First-principles data

HSE12s+SOC predicts that a sheet of TaWReS6 [Cm] (2 layers) has a theoretical electronic band gap of 1.26 eV.